Relaxed structures from a DFT study of As on N's site at the perfect basal screw dislocation in GaN (P63mc)

They can include metastable forms and reference structures, such as a clean host or a free molecule. Learned potentials proposed many of the starting structures, and made any amorphous part.

The host after the guest has left (288 Ga and 288 N atoms), relaxed in r2SCAN:
576
Lattice="16.6421 -15.5336 1.5917 16.5744 15.5336 -1.592 0 0 12.7345" pbc="T T T"
N 23.265 7.493 -0.729
Ga 10.365 8.069 -0.611
N 12.208 7.441 -0.465
Ga 21.424 8.11 -0.54
N 21.43 10.058 -0.505
Ga 12.195 10.671 -0.468
N 21.428 4.919 -0.446
Ga 12.223 5.492 -0.413
N 17.738 7.457 -0.418
Ga 15.896 8.089 -0.4
N 15.894 10.04 -0.396
Ga 17.731 10.68 -0.398
N 15.911 4.862 -0.319
Ga 17.745 5.506 -0.338
N 17.723 12.63 -0.32
Ga 15.881 13.263 -0.287
N 12.21 2.258 -0.185
N 17.736 2.271 -0.153
Ga 15.902 2.911 -0.152
N 15.938 -0.32 0.135
Ga 17.768 0.323 0.112
N 21.428 -0.314 0.174
Ga 12.246 0.315 0.178
N 3.854 2.268 0.213
Ga 29.732 2.911 0.197
N 17.77 -2.909 0.332
Ga 15.934 -2.27 0.3
Ga 23.152 0.556 0.251
N 26.033 2.306 0.301
N 12.25 -2.912 0.385
Ga 21.482 -2.267 0.447
N 10.434 -0.323 0.373
Ga 10.415 -2.265 0.525
N 10.408 -5.477 0.637
Ga 7.61 2.893 0.568
N 7.614 4.84 0.622
Ga 26.086 5.557 0.585
Ga 23.312 -4.857 0.704
N 23.31 -2.899 0.718
Ga 24.293 3.086 0.802
Ga 6.698 -4.84 0.923
N 24.248 4.993 0.881
Ga 24.206 8.103 0.853
N 27.006 -5.515 0.964
N 6.687 -2.887 0.957
Ga 9.446 5.474 0.975
N 9.433 7.423 0.968
Ga 26.972 -2.271 1.112
N 20.502 7.471 1.071
Ga 13.133 8.082 1.132
N 13.131 10.032 1.124
Ga 20.499 10.684 1.105
N 28.821 -2.907 1.228
Ga 4.849 -2.271 1.171
N 9.394 2.242 1.247
N 13.153 4.852 1.201
Ga 20.508 5.525 1.159
N 14.975 7.449 1.192
Ga 18.66 8.097 1.167
N 18.659 10.046 1.183
Ga 14.967 10.672 1.199
N 26.909 -0.306 1.288
Ga 6.641 0.346 1.32
N 20.5 2.253 1.332
N 18.679 4.865 1.256
Ga 14.987 5.498 1.26
N 14.959 12.623 1.289
Ga 18.649 13.265 1.28
N 4.833 -0.322 1.393
Ga 28.782 0.316 1.447
Ga 13.143 2.906 1.397
Ga 18.67 2.909 1.412
N 32.518 -0.321 1.467
Ga 1.133 0.323 1.487
N 14.978 2.266 1.454
N 14.989 -13.267 1.729
N 18.706 -0.327 1.731
Ga 15.009 0.318 1.708
Ga 18.672 -12.621 1.757
N 13.184 -0.323 1.785
Ga 20.545 0.302 1.757
N 28.792 2.264 1.779
Ga 4.79 2.915 1.845
N 18.692 -10.672 1.916
Ga 15.012 -10.034 1.92
N 15.012 -2.911 1.908
Ga 18.698 -2.28 1.916
Ga 26.975 2.933 1.929
N 13.174 -10.673 1.979
Ga 20.53 -10.037 2.005
N 15.007 -8.084 1.993
Ga 18.69 -7.453 2.015
N 18.691 -5.505 2.007
Ga 15.012 -4.86 1.994
N 20.526 -2.936 2.021
Ga 13.175 -2.271 1.952
Ga 9.447 0.316 1.957
N 6.587 2.235 2.03
N 20.528 -8.092 2.104
Ga 13.17 -7.442 2.055
N 13.172 -5.494 2.069
Ga 20.534 -4.886 2.084
N 23.788 1.045 2.125
N 26.988 4.873 2.15
N 9.481 -8.04 2.211
Ga 9.474 -4.848 2.246
N 9.464 -2.899 2.158
Ga 6.662 5.47 2.205
Ga 24.235 -7.478 2.322
N 24.239 -5.53 2.31
Ga 24.25 -2.299 2.39
N 7.634 -5.478 2.493
Ga 7.639 -2.255 2.54
N 23.363 2.443 2.45
Ga 23.291 5.513 2.524
N 23.272 7.464 2.467
Ga 26.079 -4.899 2.555
N 10.393 4.838 2.606
Ga 10.369 8.055 2.577
Ga 21.434 8.101 2.647
N 26.078 -2.966 2.665
N 21.458 4.866 2.735
N 12.213 7.436 2.718
N 21.434 10.051 2.679
Ga 12.205 10.66 2.715
N 3.914 -2.899 2.764
Ga 29.76 -2.275 2.842
N 7.688 -0.314 2.757
Ga 10.382 2.897 2.837
Ga 12.226 5.487 2.77
Ga 17.749 5.5 2.843
N 17.74 7.451 2.764
Ga 15.898 8.086 2.783
N 15.896 10.036 2.787
Ga 17.733 10.677 2.786
Ga 25.999 0.403 2.907
Ga 21.452 2.911 2.851
N 15.914 4.859 2.863
N 17.726 12.628 2.864
Ga 15.885 13.261 2.895
N 29.755 -0.324 3.004
Ga 3.894 0.333 3.034
N 12.211 2.257 2.998
N 17.74 2.264 3.024
Ga 15.907 2.909 3.028
N 2.067 -0.319 3.052
Ga 31.587 0.318 3.074
N 17.747 -13.266 3.326
Ga 15.916 -12.625 3.335
N 15.941 -0.323 3.317
Ga 17.773 0.317 3.292
N 21.486 -0.417 3.399
Ga 23.446 -0.278 3.444
Ga 12.246 0.314 3.361
N 3.854 2.267 3.397
Ga 29.732 2.91 3.381
N 15.931 -10.675 3.499
Ga 17.769 -10.036 3.514
N 17.772 -2.913 3.517
Ga 15.935 -2.273 3.484
N 21.46 -10.67 3.6
Ga 12.254 -10.027 3.595
N 17.767 -8.088 3.6
Ga 15.93 -7.448 3.586
N 15.932 -5.498 3.588
Ga 17.773 -4.865 3.591
N 12.248 -2.914 3.569
Ga 21.435 -2.369 3.642
N 10.434 -0.324 3.557
N 26.037 2.289 3.561
N 12.242 -8.078 3.653
Ga 21.454 -7.477 3.717
N 21.447 -5.533 3.701
Ga 12.248 -4.859 3.667
Ga 10.415 -2.267 3.709
Ga 10.405 -7.432 3.801
N 10.406 -5.485 3.828
Ga 7.61 2.892 3.752
N 7.614 4.839 3.808
Ga 26.052 5.493 3.79
N 23.299 -8.112 3.896
Ga 23.298 -4.941 3.899
N 23.261 -3.028 3.95
Ga 24.204 8.095 4.042
Ga 6.699 -4.842 4.108
N 6.687 -2.889 4.142
Ga 24.236 2.888 4.127
N 24.216 4.846 4.107
N 27.017 -5.533 4.155
Ga 9.449 5.468 4.161
N 9.439 7.416 4.157
N 20.505 7.453 4.249
Ga 27.007 -2.279 4.279
Ga 20.516 5.502 4.332
Ga 13.136 8.076 4.317
Ga 18.664 8.089 4.348
N 13.136 10.025 4.31
Ga 20.5 10.68 4.289
N 28.845 -2.924 4.411
Ga 4.849 -2.272 4.356
N 27.028 -0.326 4.44
N 9.395 2.241 4.431
N 13.154 4.851 4.385
N 18.68 4.86 4.436
Ga 14.988 5.496 4.442
N 14.978 7.446 4.375
N 18.662 10.04 4.366
Ga 14.972 10.669 4.383
Ga 6.641 0.345 4.504
N 20.512 2.247 4.496
N 14.969 12.619 4.473
Ga 18.65 13.264 4.464
N 4.833 -0.323 4.577
N 32.522 -0.322 4.646
Ga 28.84 0.316 4.621
N 14.979 2.265 4.633
Ga 13.144 2.904 4.58
Ga 18.678 2.906 4.583
Ga 1.137 0.322 4.67
N 14.99 -13.268 4.911
Ga 18.673 -12.622 4.94
N 18.712 -0.324 4.907
Ga 15.01 0.317 4.889
Ga 20.558 0.307 4.903
N 13.184 -0.325 4.967
N 28.815 2.262 4.969
Ga 4.791 2.915 5.03
N 18.692 -10.673 5.101
Ga 15.011 -10.035 5.104
N 15.011 -2.912 5.091
Ga 13.174 -2.272 5.135
Ga 18.69 -2.276 5.105
Ga 9.447 0.315 5.141
Ga 26.994 2.914 5.147
N 13.173 -10.675 5.163
Ga 20.53 -10.039 5.193
N 15.007 -8.085 5.178
Ga 18.689 -7.455 5.202
Ga 13.17 -7.445 5.239
N 18.687 -5.507 5.195
Ga 15.011 -4.861 5.178
N 20.509 -2.942 5.242
N 6.588 2.234 5.215
N 20.527 -8.094 5.298
N 13.172 -5.497 5.253
Ga 20.53 -4.89 5.283
N 9.463 -2.901 5.342
N 24.328 -0.431 5.312
N 26.993 4.86 5.349
N 9.466 -8.086 5.4
Ga 9.473 -4.849 5.432
Ga 6.663 5.47 5.392
Ga 24.241 -7.488 5.517
N 24.253 -5.543 5.511
Ga 24.257 -2.365 5.521
N 7.634 -5.486 5.677
Ga 26.091 -4.9 5.737
Ga 7.638 -2.255 5.724
Ga 23.276 5.488 5.714
N 23.271 7.444 5.65
N 26.093 -2.954 5.84
N 23.219 2.218 5.839
N 10.393 4.838 5.793
Ga 10.369 8.062 5.763
Ga 21.433 8.09 5.827
N 3.915 -2.903 5.947
N 7.688 -0.314 5.941
N 21.437 4.865 5.925
N 12.212 7.438 5.903
N 17.74 7.451 5.946
N 21.434 10.043 5.861
Ga 12.211 10.656 5.9
Ga 29.772 -2.28 6.026
Ga 10.383 2.897 6.022
N 15.912 4.859 6.046
Ga 12.225 5.489 5.954
Ga 17.749 5.5 6.021
Ga 15.899 8.085 5.966
N 15.897 10.035 5.973
Ga 17.734 10.675 5.968
N 17.727 12.626 6.048
Ga 26.063 0.282 6.052
Ga 21.422 2.911 6.06
Ga 15.888 13.26 6.08
N 2.068 -0.32 6.236
N 29.778 -0.33 6.193
Ga 3.894 0.333 6.219
N 12.211 2.257 6.181
N 17.742 2.268 6.2
Ga 15.906 2.909 6.207
Ga 31.602 0.317 6.261
N 17.75 -13.266 6.51
Ga 15.919 -12.624 6.517
N 15.94 -0.321 6.497
Ga 12.246 0.314 6.544
Ga 17.773 0.322 6.466
N 21.455 -0.342 6.573
Ga 23.249 0.337 6.638
N 3.856 2.267 6.581
Ga 29.746 2.911 6.566
N 15.933 -10.675 6.682
Ga 17.77 -10.034 6.699
N 17.765 -2.91 6.704
Ga 15.931 -2.271 6.669
N 10.433 -0.324 6.74
N 26.008 2.23 6.716
N 21.462 -10.67 6.786
Ga 12.252 -10.03 6.78
N 12.24 -8.081 6.837
N 17.767 -8.086 6.787
Ga 15.93 -7.447 6.77
N 15.932 -5.498 6.773
Ga 12.245 -4.863 6.85
Ga 17.771 -4.861 6.776
N 12.247 -2.917 6.752
Ga 21.467 -2.297 6.815
Ga 21.464 -7.465 6.904
N 21.467 -5.515 6.89
Ga 10.415 -2.266 6.892
Ga 7.611 2.894 6.937
Ga 10.4 -7.446 6.979
N 10.405 -5.495 7.008
N 7.615 4.841 6.993
Ga 26.052 5.501 6.973
N 23.3 -8.113 7.086
Ga 23.308 -4.889 7.073
N 23.291 -2.939 7.09
Ga 24.202 8.094 7.22
N 27.018 -5.523 7.345
Ga 6.697 -4.844 7.291
N 6.686 -2.891 7.325
Ga 24.222 2.901 7.319
N 24.221 4.851 7.295
Ga 9.447 5.476 7.344
N 9.433 7.427 7.34
N 20.501 7.459 7.433
Ga 4.848 -2.272 7.54
Ga 27.023 -2.291 7.469
Ga 20.503 5.509 7.517
Ga 13.135 8.078 7.502
Ga 18.66 8.091 7.531
N 13.135 10.027 7.498
Ga 20.5 10.679 7.47
N 28.856 -2.93 7.595
N 27.044 -0.343 7.627
N 9.396 2.242 7.615
N 13.152 4.853 7.569
N 18.668 4.868 7.622
Ga 14.986 5.497 7.625
N 14.977 7.447 7.559
N 18.66 10.042 7.551
Ga 14.971 10.67 7.567
Ga 18.649 13.264 7.648
Ga 6.641 0.346 7.687
N 20.477 2.268 7.701
N 14.967 12.62 7.658
N 4.832 -0.323 7.762
N 32.528 -0.323 7.837
Ga 28.849 0.313 7.801
N 14.977 2.267 7.815
Ga 13.143 2.907 7.763
Ga 18.653 2.917 7.773
Ga 1.14 0.323 7.856
N 15.001 -13.268 8.097
Ga 18.675 -12.62 8.123
N 13.182 -0.324 8.149
N 18.691 -0.322 8.091
Ga 15.007 0.319 8.07
Ga 20.512 0.334 8.101
N 28.812 2.261 8.145
Ga 4.792 2.918 8.213
N 13.179 -10.675 8.346
N 18.695 -10.67 8.284
Ga 15.014 -10.033 8.288
N 15.01 -2.911 8.275
Ga 13.173 -2.272 8.318
Ga 18.695 -2.273 8.285
Ga 9.447 0.317 8.324
Ga 26.985 2.908 8.301
Ga 20.532 -10.032 8.377
N 15.007 -8.083 8.361
Ga 13.169 -7.445 8.421
Ga 18.694 -7.446 8.384
N 13.172 -5.497 8.436
N 18.698 -5.496 8.376
Ga 15.01 -4.86 8.361
N 20.53 -2.91 8.409
N 24.307 -0.328 8.44
N 6.587 2.235 8.398
N 20.531 -8.085 8.481
Ga 20.539 -4.864 8.462
N 9.463 -2.901 8.524
N 26.996 4.857 8.522
N 9.464 -8.082 8.585
Ga 9.472 -4.85 8.611
Ga 6.663 5.479 8.573
Ga 24.237 -7.465 8.698
N 24.244 -5.511 8.686
Ga 24.25 -2.269 8.668
N 23.268 7.458 8.83
N 7.634 -5.486 8.858
Ga 26.081 -4.873 8.919
Ga 7.639 -2.254 8.906
Ga 23.27 5.506 8.891
Ga 10.365 8.074 8.945
N 26.073 -2.922 9.02
N 23.195 2.245 9.032
N 10.392 4.842 8.975
Ga 21.429 8.099 9.009
N 21.433 10.05 9.044
N 3.914 -2.903 9.13
N 7.689 -0.314 9.124
N 21.43 4.884 9.11
Ga 12.224 5.493 9.139
N 12.208 7.443 9.087
N 17.736 7.457 9.13
Ga 12.203 10.665 9.083
Ga 29.77 -2.278 9.212
Ga 26.052 0.317 9.212
Ga 10.383 2.9 9.206
N 15.906 4.862 9.231
Ga 17.739 5.507 9.207
Ga 15.895 8.089 9.151
N 15.894 10.039 9.158
Ga 17.731 10.679 9.152
N 17.722 12.629 9.233
Ga 21.402 2.932 9.253
Ga 15.881 13.263 9.267
N 2.067 -0.32 9.424
N 29.773 -0.327 9.382
Ga 3.893 0.334 9.403
Ga 31.599 0.318 9.447
N 12.212 2.259 9.366
N 17.727 2.271 9.389
Ga 15.896 2.912 9.393
N 17.755 -13.265 9.694
Ga 15.926 -12.623 9.702
N 15.93 -0.321 9.681
Ga 12.247 0.315 9.727
Ga 17.756 0.325 9.652
Ga 29.747 2.914 9.742
N 21.444 -0.317 9.752
Ga 23.237 0.37 9.828
N 3.855 2.268 9.764
N 15.937 -10.673 9.865
Ga 17.773 -10.031 9.881
N 12.248 -2.914 9.936
N 17.77 -2.908 9.884
Ga 15.933 -2.271 9.851
N 10.434 -0.322 9.923
N 26.004 2.26 9.885
N 21.463 -10.667 9.968
Ga 12.254 -10.03 9.959
N 12.24 -8.079 10.019
N 17.77 -8.081 9.968
Ga 15.932 -7.445 9.952
N 15.935 -5.495 9.955
Ga 12.247 -4.859 10.032
Ga 17.774 -4.858 9.958
Ga 21.467 -2.272 9.998
Ga 21.467 -7.448 10.086
N 21.473 -5.494 10.07
Ga 10.415 -2.264 10.075
Ga 7.611 2.895 10.119
Ga 26.057 5.52 10.144
Ga 10.402 -7.436 10.159
N 10.406 -5.487 10.189
N 7.615 4.842 10.173
N 23.301 -8.103 10.264
Ga 23.312 -4.846 10.253
N 23.303 -2.885 10.256
Ga 24.204 8.111 10.397
N 27.009 -5.508 10.524
Ga 6.697 -4.839 10.472
N 6.686 -2.887 10.507
Ga 24.216 2.947 10.474
N 24.225 4.891 10.465
Ga 9.445 5.479 10.526
N 9.43 7.43 10.519
N 20.496 7.474 10.616
Ga 4.848 -2.271 10.722
Ga 27.006 -2.269 10.653
Ga 20.492 5.528 10.698
N 14.974 7.451 10.743
Ga 13.132 8.084 10.686
Ga 18.655 8.098 10.715
N 13.129 10.035 10.681
N 18.658 10.048 10.734
Ga 20.498 10.684 10.653
N 28.841 -2.919 10.777
N 27.013 -0.318 10.81
N 9.395 2.243 10.798
N 13.152 4.854 10.753
N 18.663 4.874 10.804
Ga 14.985 5.5 10.812
Ga 14.965 10.675 10.752
N 14.954 12.626 10.843
Ga 18.649 13.266 10.831
N 4.833 -0.321 10.945
Ga 6.641 0.346 10.87
N 20.463 2.28 10.889
Ga 13.142 2.907 10.949
N 32.515 -0.321 11.027
Ga 1.132 0.323 11.042
Ga 28.828 0.321 10.982
N 14.977 2.268 11.005
Ga 18.642 2.923 10.958
N 15.001 -13.267 11.277
Ga 18.675 -12.619 11.309
N 13.183 -0.322 11.335
N 18.676 -0.321 11.27
Ga 15.008 0.32 11.258
Ga 20.49 0.342 11.285
N 28.815 2.269 11.32
Ga 4.791 2.917 11.396
N 13.182 -10.671 11.526
N 18.695 -10.669 11.468
Ga 15.017 -10.032 11.469
N 15.009 -8.082 11.543
Ga 15.012 -4.858 11.544
N 15.012 -2.909 11.458
Ga 13.175 -2.27 11.501
Ga 18.697 -2.272 11.468
Ga 9.448 0.316 11.508
Ga 27.001 2.938 11.46
Ga 20.532 -10.03 11.557
Ga 13.172 -7.441 11.602
Ga 18.695 -7.445 11.567
N 13.173 -5.494 11.618
N 18.7 -5.494 11.559
Ga 20.542 -4.858 11.645
N 20.536 -2.905 11.59
N 6.588 2.236 11.581
N 20.532 -8.082 11.659
N 9.464 -2.895 11.707
N 24.266 -0.279 11.69
N 27.004 4.883 11.693
N 9.468 -8.065 11.764
Ga 9.474 -4.842 11.793
Ga 6.662 5.474 11.754
Ga 24.235 -7.457 11.877
N 24.24 -5.502 11.861
Ga 24.234 -2.228 11.875
N 7.636 -5.473 12.039
Ga 26.073 -4.859 12.101
Ga 7.639 -2.253 12.09
Ga 23.266 5.553 12.053
N 26.059 -2.905 12.202
N 23.199 2.365 12.154
N 10.392 4.841 12.156
N 3.914 -2.899 12.313
N 7.689 -0.313 12.308
Ga 29.753 -2.272 12.398
Ga 26.014 0.36 12.393
Ga 10.382 2.899 12.388
Ga 21.396 2.979 12.415
N 2.067 -0.319 12.605
N 29.734 -0.32 12.577
Ga 3.893 0.334 12.586
Ga 31.575 0.318 12.636
N 17.749 -13.265 12.878
Ga 15.918 -12.624 12.887
N 15.933 -10.674 13.05
N 21.461 -10.669 13.15
Ga 12.263 -10.021 13.138
Ga 17.77 -10.033 13.064
N 17.768 -8.084 13.149
Ga 15.931 -7.446 13.136
N 15.933 -5.496 13.138
Ga 17.772 -4.86 13.14
N 12.246 -8.072 13.201
N 21.474 -5.506 13.249
Ga 12.25 -4.856 13.216
Ga 21.466 -7.457 13.266
Ga 10.41 -7.422 13.337
N 23.3 -8.109 13.441
